DFT results

Calculations on tritin tetranitride in I-43d with DFT-PBE (remark: doubtful: it includes the strain energy of another functional's geometry) yield an energy relative to the P31c structure of 17.76 meV/atom.